According to GGA-PBEsol, MgSi2 (R-3m, No. 166) (uniaxially strained by -0.8% along [0001]) has an average volume per atom of 18.9 Å^3/atom.

According to r²SCAN, HfO4Si (Imm2, No. 44) (remark: doubtful) has a reciprocal of the direction-averaged inverse hole effective mass of 2.478 m_e.

According to GGA-PBEsol, rutile VO2 (P42/mnm) (remark: without LO-TO splitting) has a highest optical phonon frequency at Γ of 697 1/cm. In the lab, VO2 (low-temperature phase, P21/c) shows a highest zone-centre phonon of 710 cm⁻¹ (infrared-active, E perpendicular to a_m, infrared spectroscopy).

At the GGA-PBE level, Al3Ga2N8Sc3 (P3m1, No. 156) shows an E_f of -1.19 eV per atom.

According to BLYP, CdMg5Sb4 (P-42m) (remark: doubtful: it includes the strain energy of another functional's geometry) has an E_f of -0.28 eV per atom.

According to r²SCAN, ordered Hf0.5Ti0.5Se2 (R-3m, No. 166) (6 GPa) has a unit-cell parameter a of 4.835 Å, a c-axis length of 17.32 Å, a density of 7.701 g cm⁻³, an average nearest-neighbor distance ⟨d_NN⟩ of 2.574 Å and an avg. NN distance at the Ti site (8 neighbors) of 2.728 Å.

According to DFT-LDA, C4MoTi2Zr (C2/m, No. 12) (-1.5% equibiaxial strain in (001), other strain components zero) has a density of states within about 0.2 eV of the Fermi energy of 0.323 states/eV per atom, a ΔE vs. the undeformed cell of 11.23 meV per atom and a mean in-plane stress (negative in compression) of -12.00 GPa.

According to PET-OMat-S+D3(BJ) (machine-learned potential), InGaSe2 (P63mc) has an E_f of -0.50 eV per atom.

At the GGA-PBEsol level, AlGaO3 (R3m, No. 160) (biaxial ε_∥ = +1%, (0001) plane) shows a reciprocal of the direction-averaged inverse hole effective mass of 0.736 m_e, a ΔE vs. the undeformed cell of 2.793 meV per atom and a mean in-plane stress (negative in compression) of 4.850 GPa.

At the PET-MAD-S 1.6 (machine-learned potential) level, tetragonal Si2W (biaxial ε_∥ = -1.2%, (001) plane) shows a frequency of the lowest Γ-point optical mode (negative values denote imaginary frequencies) of 290.8 1/cm.

According to r²SCAN, BaCaO6Zr2 (P4/mmm, No. 123) (using the BaSrZr2O6 cell parameters) has a bulk modulus K of 156 GPa.

At the PET-MAD-S 1.6 (machine-learned potential) level, Al6As3N2Sb (P3m1, No. 156) shows a G_Hill of 30.44 GPa, a polycrystalline Young's modulus (Hill) of 81.25 GPa, a C11 of 107.2 GPa, a C12 of 71.19 GPa, a C13 of 52.18 GPa and a C33 of 181.8 GPa.

According to PET-OMAD-S (machine-learned potential), O7ScSi2Y (C2, No. 5) (biaxial ε_∥ = +1%, (001) plane) has a ΔE vs. the undeformed cell of 1.522 meV per atom and a mean in-plane stress (negative in compression) of 2.059 GPa.

According to r²SCAN, TaNbC2 (P-6) has a density of states within about 0.4 eV of the Fermi energy of 0.527 states/eV per atom.

At the PET-MAD-S 1.6+D3(BJ) (machine-learned potential) level, ordered Zn0.5Hg0.5S (P-4m2, No. 115) shows a bulk modulus K of 67 GPa.

At the MACE-MPA-0 (machine-learned potential) level, Ni3RuSi4 (Pm, No. 6) (remark: without LO-TO splitting) shows a highest optical phonon frequency at Γ of 384 1/cm.